Relaxed structures from a DFT study of antisite disorder in ScAl (Pm-3m); long-range order parameter 0.00, where 1 is ordered and 0 random, begun with parallel moments

They can include metastable forms, forms that only their symmetry keeps from distorting, and reference structures, such as a clean host or a free molecule. Many lattices were held, and may come from another functional. Learned potentials proposed many of the starting structures, and made any amorphous part.

A periodic cell (106 Al and 106 Sc atoms), relaxed in PBEsol with the lattice free:
212
Lattice="0.2251 -13.1791 6.8633 3.6737 -6.5579 -13.5481 17.6882 2.979 3.3633" pbc="T T T"
Sc 12.456 -5.087 -11.764
Al 5.232 -8.176 -11.672
Al 3.569 -10.015 -10.362
Sc 7.528 -6.984 -10.175
Sc 15.068 -6.136 -10.184
Al 3.577 -6.863 -10.091
Al 10.536 -6.601 -10.143
Al 7.987 -10.07 -9.484
Sc 7.507 -12.833 -8.982
Al 5.555 -8.867 -9.003
Sc 12.949 -8.035 -8.997
Sc 16.184 -8.6 -8.709
Al 5.351 -5.154 -8.68
Sc 12.653 -4.953 -8.65
Sc 2.494 -4.751 -8.664
Al 19.623 -5.296 -8.303
Sc 4.836 -11.66 -8.249
Sc 12.994 -11.923 -8.115
Al 19.054 -8.173 -8.121
Al 17.029 -5.87 -7.901
Al 15.316 -3.772 -7.906
Sc 9.428 -8.129 -7.817
Al 8.915 -5.44 -7.766
Al 9.16 -14.847 -7.448
Sc 9.865 -11.757 -7.44
Al 3.804 -6.973 -7.369
Al 6.708 -7.046 -7.332
Al 11.695 -9.58 -7.157
Al 6.783 -15.946 -6.871
Al 3.946 -9.531 -6.937
Sc 3.66 -16.616 -6.835
Al 15.233 -13.071 -6.793
Sc 14.343 -6.685 -6.764
Al 7.462 -3.429 -6.792
Sc 18.029 -3.357 -6.772
Al 17.703 -10.3 -6.582
Sc 7.211 -9.912 -6.581
Al 11.589 -13.819 -6.271
Sc 14.873 -10.045 -6.271
Sc 11.255 -6.218 -6.244
Sc 10.517 -2.987 -6.227
Sc 4.444 -13.847 -6.123
Sc 7.207 -12.955 -6.085
Al 13.354 -3.751 -6.063
Al 17.023 -7.732 -5.97
Al 2.423 -5.306 -5.804
Sc 5.293 -5.038 -5.701
Al 19.59 -8.58 -5.293
Sc 19.386 -5.682 -5.285
Al 16.49 -14.915 -5.165
Al 12.166 -11.399 -5.221
Al 5.027 -11.192 -5.165
Sc 16.029 -5.056 -5.202
Sc 8.892 -17.745 -5.069
Al 9.745 -9.057 -5.113
Al 5.245 -8.012 -5.048
Sc 8.381 -6.538 -5.024
Sc 5.594 -18.143 -4.774
Sc 19.759 -11.351 -4.793
Sc 12.638 -8.524 -4.809
Sc 9.114 -14.77 -4.552
Al 9.102 -11.599 -4.468
Al 12.006 -15.549 -4.354
Al 6.262 -15.227 -4.376
Al 13.902 -13.558 -4.409
Al 16.453 -12.119 -4.448
Al 3.76 -15.995 -3.908
Al 17.28 -9.65 -3.945
Al 15.14 -7.774 -3.934
Sc 13.173 -5.519 -3.885
Al 10.372 -4.528 -3.862
Sc 14.61 -16.384 -3.672
Sc 7.57 -3.584 -3.712
Al 14.646 -3.067 -3.609
Al 3.398 -9.737 -3.464
Sc 3.515 -3.492 -3.483
Sc 17.701 -3.478 -3.494
Al 18.442 -13.58 -3.327
Sc 3.698 -12.889 -3.264
Sc 6.806 -9.697 -3.343
Al 17.607 -6.763 -3.285
Sc 3.286 -6.462 -3.296
Sc 14.243 -10.756 -3.229
Sc 6.843 -12.767 -3.097
Al 6.336 -6.442 -3.134
Al 12.027 -2.627 -3.097
Sc 17.895 -16.672 -3
Sc 11.105 -13.128 -2.995
Al 11.156 -10.145 -2.959
Al 10.978 -7.056 -3.043
Al 7.617 -16.905 -2.745
Sc 10.409 -16.683 -2.453
Sc 19.694 -8.594 -2.289
Sc 15.937 -14.209 -2.211
Al 8.994 -8.414 -2.052
Al 8.81 -5.606 -2.118
Sc 19.704 -5.233 -2.119
Al 1.33 -1.992 -2.025
Al 2.386 -15.051 -1.818
Al 19.604 -11.544 -1.786
Al 1.268 -4.947 -1.806
Al 9.005 -11.544 -1.67
Al 16.033 -2.025 -1.689
Sc 5.457 -15.347 -1.577
Sc 16.781 -11.459 -1.633
Al 16.294 -8.583 -1.603
Sc 13.125 -8.426 -1.557
Al 1.678 -8.041 -1.607
Sc 15.58 -5.259 -1.624
Sc 5.586 -2.226 -1.564
Al 8.717 -14.431 -1.451
Al 4.857 -11.027 -1.476
Al 8.63 -1.663 -1.457
Al 20.176 -15.252 -1.447
Sc 13.001 -14.868 -1.292
Al 5.182 -5.065 -1.271
Al 16.663 0.557 -1.281
Sc 4.745 -8.127 -1.237
Al 12.725 -5.689 -1.183
Al 12.569 -11.495 -1.091
Sc 1.946 -10.976 -1.1
Al 13.603 -3.012 -0.873
Al 18.445 -1.312 -0.842
Sc 10.645 -3.741 -0.71
Sc 11.368 -0.738 -0.737
Sc 7.185 -9.93 -0.372
Al 3.13 -3.439 -0.433
Al 17.818 -3.91 -0.28
Al 6.644 -12.955 -0.236
Sc 7.264 -6.877 -0.23
Al 2.92 -6.153 -0.158
Al 14.23 -0.266 -0.161
Al 18.356 -13.488 -0.114
Al 14.543 -12.766 -0.14
Sc 18.02 -6.816 -0.129
Sc 3.598 -13.291 -0.002
Sc 3.331 -0.519 0.015
Al 10.822 -13.15 0.128
Sc 10.551 -9.891 0.067
Al 14.852 -10.037 0.198
Sc 10.385 -6.801 0.181
Sc 7.575 -3.841 0.197
Al 3.559 -16.192 0.335
Al 14.959 -7.18 0.4
Sc 6.588 -0.25 0.389
Sc 18.19 -10.08 0.477
Al 3.524 -9.668 0.768
Sc 15.934 -14.843 1.033
Sc 16.139 -1.935 1.152
Al 16.092 1.241 1.313
Al 8.544 -14.474 1.423
Al 12.725 -8.515 1.432
Al 4.957 -2.509 1.436
Sc 8.626 -11.663 1.509
Sc 13.011 -5.18 1.494
Sc 9.253 -1.537 1.458
Al 12.999 -14.4 1.608
Al 16.272 -11.904 1.595
Al 5.742 -8.422 1.589
Sc 5.679 -14.863 1.731
Sc 5.198 -5.436 1.706
Sc 12.564 -1.959 1.669
Sc 12.756 -11.462 1.786
Al 8.59 -8.618 1.799
Sc 5.343 -11.482 1.889
Al 1.888 -14.83 2.005
Sc 16.293 -5.25 1.986
Sc 1.917 -11.528 2.072
Al 16.815 -8.111 2.242
Al 2.935 -7.271 2.161
Sc 2.356 -4.394 2.211
Sc 8.375 -5.846 2.478
Sc 10.502 -3.905 2.872
Al 14.831 -9.924 3.13
Sc 14.422 -0.077 3.061
Sc 10.65 -13.506 3.172
Sc 18.216 -13.548 3.178
Al 14.315 -7.074 3.189
Al 14.629 -3.145 3.226
Sc 17.538 2.761 3.26
Sc 10.43 -10.012 3.36
Sc 11.089 -7.075 3.396
Sc 7.085 -3.199 3.429
Al 17.56 -3.254 3.526
Sc 17.789 -10.469 3.641
Sc 17.68 -0.393 3.565
Sc 3.721 -13.513 3.731
Sc 7.212 -13.161 3.741
Sc 14.642 -13.139 3.715
Al 7.176 -10.143 3.707
Sc 4.02 -9.381 3.696
Al 6.367 -7.247 3.849
Sc 18.468 -5.902 4.389
Sc 1.493 -8.076 4.529
Al 8.697 -8.124 4.732
Sc 12.825 -5.081 4.703
Al 12.368 -11.474 4.825
Sc 16.223 -8.205 4.992
Sc 1.923 -11.526 5.153
Sc 15.819 -4.992 5.184
Sc 13.133 -8.633 5.377
Sc 9.264 -11.876 5.528
Sc 5.178 -11.429 5.453
Al 15.059 -10.741 5.765
Al 17.778 -3.218 6.231
Al 17.797 -10.21 6.766
Al 7.446 -10.053 6.815
Sc 10.333 -9.185 6.851
Al 17.394 -6.943 7.08
Al 14.382 -6.554 7.052
Sc 12.83 -11.253 7.701
Sc 15.652 -8.943 8.126

A periodic cell (106 Al and 106 Sc atoms), relaxed in PBEsol with the lattice free:
212
Lattice="-3.5639 6.5042 -13.5573 3.6803 -13.456 -7.0323 -17.3354 -3.0799 -0.0355" pbc="T T T"
Al -1.837 -5.802 -19.418
Sc -5.11 -8.442 -19.223
Sc -15.289 -8.071 -19.19
Sc -4.915 -5.164 -18.764
Sc -12.309 -8.482 -18.515
Al -7.907 -8.746 -18.246
Sc -9.868 -6.795 -17.526
Sc -2.537 -3.972 -17.262
Sc 0.119 -6.445 -17.202
Sc -3.214 -7.038 -17.098
Al -16.99 -6.497 -17.056
Sc -7.045 -3.357 -17.086
Al -6.969 -6.44 -17.042
Sc -16.365 -3.37 -16.892
Al -14.311 -9.159 -16.668
Sc -14.07 -6.368 -16.671
Al -13.169 -3.053 -16.692
Sc -10.216 -2.796 -16.627
Al -12.454 -11.027 -16.299
Sc -5.864 -8.981 -16.135
Al -8.107 -0.677 -15.912
Al -15.447 -11.532 -15.796
Sc -4.429 -1.773 -15.846
Al -11.577 -5.307 -15.673
Sc -5.456 1.294 -15.702
Sc -1.275 -8.557 -15.461
Al -8.836 -5.057 -15.377
Sc -4.91 -4.93 -15.445
Sc -19.204 -2.308 -15.424
Sc -8.777 -8.654 -15.262
Sc -11.733 -8.312 -15.323
Al -9.952 1.513 -15.248
Al -1.388 -2.1 -15.147
Sc -14.947 -1.244 -15.067
Sc -11.911 -0.81 -14.984
Al -16.023 -7.967 -14.943
Sc -1.705 -5.382 -14.798
Al -15.818 -5.289 -14.716
Al -10.537 -10.97 -14.491
Al -3.85 -7.373 -14.385
Sc -3.721 -10.207 -14.08
Sc -13.518 -3.738 -14.06
Sc -6.816 -6.752 -13.996
Sc -13.891 -9.721 -13.926
Sc -7.32 -3.109 -13.926
Sc -3.387 3.029 -13.878
Al -13.626 -6.593 -13.771
Al -10.539 -3.335 -13.828
Al -16.806 -3.03 -13.711
Al -6.652 -0.335 -13.677
Sc -7.794 2.347 -13.65
Al -10.846 3.737 -13.686
Al 0.673 -9.765 -13.612
Al 0.47 -7.014 -13.568
Sc -20.589 3.008 -13.591
Al -9.492 -0.61 -13.498
Al -6.754 -9.879 -13.447
Al -10.254 -6.759 -13.43
Al -3.8 -0.358 -13.383
Sc -17.376 0.004 -13.311
Sc -13.744 3.838 -13.23
Al -0.282 -3.373 -13.081
Sc -3.274 -3.17 -13.149
Al -14.077 0.593 -13.054
Al -11.59 1.288 -12.939
Sc -8.536 -12.012 -12.48
Sc -1.342 -11.405 -12.475
Sc -1.806 -8.257 -12.408
Al -1.389 -1.181 -12.261
Sc -5.739 4.679 -12.291
Sc -9.472 -9.177 -12.213
Al -9.012 -4.882 -12.195
Al -15.041 -1.851 -12.203
Al -4.935 -8.498 -12.137
Al -1.397 -5.443 -12.063
Sc -12.254 -1.686 -12.114
Al -12.312 -8.194 -12.038
Sc -15.562 -8.073 -11.962
Sc -4.448 -5.788 -12.032
Sc -11.811 -11.37 -11.862
Al -12.037 -4.849 -11.91
Al -2.145 1.359 -11.941
Sc -5.26 1.523 -11.935
Al -15.855 2.106 -11.888
Sc -15.012 -11.499 -11.75
Sc -15.436 -4.982 -11.763
Al -8.774 -2.177 -11.577
Al -5.686 -1.721 -11.643
Al -18.514 2.522 -11.628
Al -8.035 0.51 -11.467
Sc -4.412 -11.311 -11.292
Al -9.902 2.59 -11.265
Sc -7.29 -7.171 -11.108
Sc -3.202 3.696 -10.794
Al -13.419 -13.571 -10.644
Al -6.994 -10.056 -10.645
Sc -6.926 -4.122 -10.592
Sc -17.194 -2.747 -10.526
Sc -10.655 -0.004 -10.533
Sc -13.28 2.575 -10.518
Al -10.512 -13.701 -10.442
Al -3.951 -3.511 -10.351
Sc -0.145 -9.982 -10.281
Al -17.474 0.23 -10.294
Sc -10.359 -6.543 -10.172
Sc -1.029 -3.236 -10.155
Al -6.892 -12.687 -10.119
Al -13.457 -6.537 -10.054
Sc -3.315 -0.674 -10.097
Sc -7.145 2.979 -10.121
Al -11.165 -9.407 -9.961
Sc 0.194 -6.92 -10.007
Al -9.414 -11.361 -9.914
Sc -13.748 -3.146 -9.891
Sc -14.609 -0.08 -9.922
Sc -3.254 -8.812 -9.817
Al -2.579 -5.966 -9.839
Sc -10.593 -3.427 -9.753
Al -6.242 0.083 -9.709
Sc -13.948 -9.375 -9.511
Al -16.041 -7.508 -9.297
Al -8.735 -8.661 -9.107
Al -5.13 -5.672 -9.124
Sc -2.282 -12 -8.883
Al -15.179 -11.919 -8.922
Sc -8.617 -1.343 -8.807
Sc 2.128 -11.783 -8.747
Al -15.707 -4.957 -8.667
Sc -12.227 -11.808 -8.645
Al -9.015 1.459 -8.538
Sc -1.809 1.806 -8.501
Al -12.315 -14.675 -8.426
Al -4.999 -11.282 -8.448
Al -7.702 -6.392 -8.416
Sc -5.712 -2.313 -8.358
Sc -4.669 1.957 -8.431
Al -11.64 1.916 -8.296
Sc -5.839 -8.471 -8.231
Al -8.247 -3.96 -8.081
Sc -12.023 -0.963 -8.061
Al -1.209 -1.114 -8.045
Al -1.335 -7.949 -7.938
Al -1.102 -5.352 -7.901
Sc -15.983 -2.222 -7.927
Al -7.557 -10.773 -7.774
Sc -11.557 -7.969 -7.729
Sc -12.624 -5.055 -7.73
Al -0.131 -13.279 -7.509
Sc -9.582 -13.204 -7.545
Al -10.084 -10.371 -7.474
Sc -3.145 -3.449 -7.531
Sc 0.136 -10.185 -7.271
Al -14.312 -7.378 -7.335
Al -3.587 -6.58 -7.108
Sc -17.062 0.56 -7.091
Al 1.079 -6.955 -7.001
Al -9.995 -5.822 -7.001
Al -6.702 -13.245 -6.929
Al -3.662 -0.275 -6.898
Sc -6.683 0.23 -6.936
Al -10.438 -2.918 -6.847
Sc -3.187 -9.544 -6.708
Sc 0.318 -3.558 -6.635
Al -14.304 -0.18 -6.642
Al -13.453 -9.919 -6.473
Al -13.621 -2.859 -6.477
Sc -3.815 -13.063 -6.41
Sc -14.206 -12.863 -6.369
Sc -6.136 -5.002 -6.393
Al -7.693 -2.251 -6.169
Sc -8.144 -8.312 -6.074
Sc -9.574 -0.001 -5.966
Al -17.18 -3.94 -5.895
Al -11.605 -11.761 -5.627
Sc -5.659 -10.731 -5.595
Al -5.062 -2.159 -5.426
Sc -1.577 1.437 -5.351
Al -10.867 -9.191 -5.333
Al -5.241 -7.864 -5.285
Al -12.553 -7.033 -5.334
Al -1.968 -4.676 -5.295
Sc -14.753 -5.165 -5.22
Al -15.832 -1.784 -5.202
Sc -8.617 -11.475 -5.15
Al -0.809 -8.701 -5.137
Al -8.764 -4.613 -5.125
Al -12.032 -1.326 -5.089
Sc -2.202 -1.92 -4.861
Al -15.047 -8.179 -4.824
Sc -11.726 -4.304 -4.597
Al -2.79 -7.05 -4.392
Sc 1.917 -7.906 -4.343
Al -0.117 -6.141 -4.304
Al -9.604 -2.327 -4.171
Al -6.749 -0.389 -4.155
Sc -9.996 -6.867 -4.053
Al -7.031 -6.3 -3.894
Sc -4.38 -4.499 -3.793
Al -7.004 -3.263 -3.748
Sc -3.846 0.169 -3.588
Sc 0.267 -3.318 -3.486
Al -14.033 -2.93 -3.442
Sc -17.101 -3.32 -3.178
Al -13.624 -6.826 -2.957
Sc -11.546 -1.813 -2.28
Sc -9.263 -4.346 -2.078
Sc -5.278 -1.95 -1.997
Sc -8.496 -0.899 -1.974
Al -15.127 -4.965 -1.928
Sc -2.15 -1.953 -1.733
Al -12.097 -4.861 -1.599
Sc -13.791 -2.866 -0.462

A periodic cell (106 Al and 106 Sc atoms), relaxed in PBEsol with the lattice free:
212
Lattice="-0.1788 -6.7577 13.8627 -10.4335 9.7132 6.8555 -13.9855 -9.9458 -3.1927" pbc="T T T"
Al -12.305 -7.975 -1.695
Al -15.381 -7.969 -1.287
Al -8.905 -4.872 -1.138
Al -17.324 -6.286 -0.098
Sc -13.656 -9.428 0.35
Sc -10.687 -6.905 0.372
Sc -13.344 -3.692 0.391
Al -3.813 -3.199 0.37
Sc -6.902 -3.435 0.519
Al -13.608 -6.552 0.595
Al -10.248 -3.355 0.562
Sc -12.16 -1.342 1.667
Al -5.025 -1.428 1.866
Sc -16.045 -7.7 1.975
Sc -8.64 -5.34 2.102
Sc -15.541 -4.639 2.126
Sc -1.779 -1.981 2.106
Al -18.236 -5.007 2.17
Al -11.818 -5.002 2.158
Al -8.894 -1.441 2.163
Al -11.577 -9.113 2.306
Sc -17.403 -2.093 2.785
Sc -4.563 -4.014 3.022
Al -14.094 -9.638 3.235
Sc -3.472 0.581 3.209
Sc -20.672 -0.423 3.332
Sc -13.61 -6.746 3.61
Al -7.199 -3.159 3.575
Sc -13.605 -3.088 3.646
Al -21.804 -2.866 3.604
Sc -6.714 -0.081 3.636
Al -10.614 -6.841 3.652
Sc -10.393 -3.279 3.716
Sc -10.626 0.254 3.849
Sc -6.087 3.308 3.839
Sc -24.326 -0.316 3.93
Sc -13.944 3.119 3.94
Al -13.575 -0.017 4.004
Al -10.658 3.198 3.974
Sc -17.504 -6.803 4.456
Sc -19.295 -3.793 4.536
Al -7.973 -7.488 4.574
Al -9.699 -9.341 4.741
Al -1.682 -1.06 4.766
Sc -13.719 -11.853 4.988
Al -5.874 -5.63 5.029
Al -8.628 -5.069 4.98
Al -12.324 -8.756 5.143
Sc -16.045 1.109 5.114
Sc -4.576 -1.687 5.156
Al -18.392 -1.099 5.296
Sc -8.694 4.84 5.288
Al -15.396 5.139 5.288
Al -12.195 -4.886 5.438
Sc -8.77 -1.417 5.391
Sc -15.544 -4.964 5.484
Sc -15.657 -1.876 5.558
Al -5.038 1.372 5.649
Sc -8.211 1.736 5.647
Al -18.916 1.394 5.717
Sc -12.353 4.939 5.651
Al -23.057 -2.016 5.79
Sc -11.957 -1.671 5.85
Al -12.314 1.701 5.79
Sc -15.081 -8.704 5.854
Al -16.172 -11.642 6.188
Al -4.113 -4.193 6.346
Sc -10.323 -6.929 6.579
Sc -19.648 -5.997 6.665
Al -9.977 -3.618 6.674
Sc -6.959 -3.551 6.702
Sc -20.905 -0.409 6.669
Al -2.22 -2.481 6.815
Al -17.357 3.314 6.756
Al -6.285 3.567 6.791
Al -6.639 -0.501 6.921
Sc -10.97 -10.29 7.02
Al -20.945 -3.39 7.016
Al -14.161 0.031 6.965
Al -10.391 6.444 7.04
Al -7.421 -6.712 7.073
Al -10.318 0.382 7.129
Al -13.786 -3.575 7.184
Sc -3.105 0.099 7.24
Sc -14.456 3.155 7.239
Al -14.36 -13.413 7.303
Sc -17.909 -3.302 7.283
Al -16.849 -6.907 7.406
Sc -10.477 3.355 7.417
Al -13.893 -10.675 7.546
Sc -17.789 -9.662 7.466
Sc -13.506 -6.657 7.454
Sc -17.15 -0.033 7.713
Sc -2.027 -4.763 8.349
Al -11.666 -4.647 8.309
Al -8.064 4.833 8.332
Sc -4.849 -2.16 8.457
Sc -8.836 -1.746 8.546
Al -5.437 1.252 8.493
Sc -5.273 -5.57 8.581
Sc -23.242 -2.373 8.64
Al -15.311 -2.018 8.598
Al -12.399 1.489 8.552
Al -5.623 -8.555 8.693
Al -15.707 -4.904 8.689
Al -12.578 4.83 8.696
Al -16.205 -12.027 8.837
Al -15.33 -8.849 8.924
Sc -8.804 -5.146 8.933
Al -19.313 1.367 8.88
Sc -12.078 -12.38 8.966
Sc -9.018 -8.373 9.024
Sc -20.299 -8.04 8.994
Sc -12.4 -1.538 8.956
Sc -8.188 1.865 9.039
Al -19.652 -1.441 9.15
Al -18.331 -5.512 9.301
Al -14.728 0.714 9.445
Sc -16.611 2.741 9.396
Sc -12.46 -9.052 9.511
Al -10.261 5.644 9.678
Al -10.458 0.287 9.835
Sc -20.723 -4.094 9.877
Sc -17.424 -2.941 10.187
Al -6.69 -0.433 10.222
Al -14.243 -11.055 10.256
Al -14.254 -6.778 10.273
Al -10.936 2.972 10.285
Al -14.402 -13.71 10.373
Sc -13.652 -3.966 10.417
Sc -17.457 -7.849 10.529
Al -6.968 -7.023 10.528
Al -10.632 -3.51 10.474
Al -13.94 3.201 10.474
Al -10.264 -10.525 10.566
Sc -11.292 -6.478 10.572
Sc -6.946 -3.318 10.567
Al -17.444 -0.133 10.555
Al -17.035 -10.537 10.82
Sc -7.218 -10.139 10.774
Al -4.145 -7.026 10.813
Sc -3.871 -3.817 10.772
Al -22.03 -6.753 10.994
Al -21.669 -1.582 11.004
Al -14.53 -1.293 11.127
Sc -8.554 4.147 11.322
Sc -16.21 -5.165 11.629
Sc -12.55 0.981 11.621
Sc -1.704 -5.663 11.685
Sc -9.147 -1.378 11.681
Sc -12.088 5.214 11.727
Sc -14.914 -8.994 12.002
Al -19.913 -8.838 12.006
Al -15.629 1.393 12.031
Al -9.242 1.457 11.986
Sc -12.277 -11.788 12.144
Sc -8.851 -5.205 12.079
Al -12.134 -1.88 12.074
Sc -8.955 -8.361 12.221
Sc -19.345 -5.879 12.151
Sc -19.333 -2.508 12.351
Al -11.915 -8.769 12.497
Sc -5.738 -5.372 12.478
Al -15.353 -11.896 12.621
Al -5.715 -8.364 12.647
Sc -5.434 -1.321 12.631
Al -11.899 -4.549 12.665
Al -16.415 -2.251 12.729
Sc -21.95 -4.048 12.914
Sc -13.804 -6.546 13.209
Al -13.767 2.932 13.397
Al -16.787 -7.174 13.456
Sc -17.893 0.078 13.46
Al -10.956 2.91 13.546
Al -14.384 -3.689 13.608
Sc -17.486 -10.021 13.653
Al -9.786 5.309 13.73
Al -7.841 -0.154 13.771
Al -21.494 -7.133 13.868
Sc -7.316 -3.3 13.886
Sc -14.15 -0.244 13.864
Al -11.014 -0.072 13.896
Sc -3.449 -6.616 13.984
Sc -10.399 -6.499 14.123
Sc -3.638 -3.503 14.111
Al -7.458 -6.901 14.321
Sc -17.59 -4.479 14.271
Sc -10.353 -2.916 14.342
Al -19.039 -7.383 14.731
Sc -20.486 -9.88 14.947
Al -15.198 -8.505 15.142
Al -20.307 -4.896 15.109
Al -5.684 -5.168 15.414
Al -13.071 -2.266 15.434
Sc -19.232 -2.129 15.422
Sc -15.984 -1.977 15.538
Al -5.514 -1.673 15.521
Sc -12.397 -4.99 15.649
Al -9.196 1.102 15.711
Al -22.957 -5.615 15.757
Sc -12.552 1.81 15.805
Sc -15.487 -5.639 15.857
Sc -8.718 -4.796 16.235
Sc -8.311 -1.601 16.168
Sc -10.061 3.671 16.283
Al -18.323 -5.959 16.922
Sc -11.191 -0.805 16.859
Al -14.176 -0.319 17.087
Sc -17.467 -3.411 17.726
Sc -20.6 -3.947 17.76
Sc -9.559 1.35 18.516
Sc -12.649 1.074 19.124
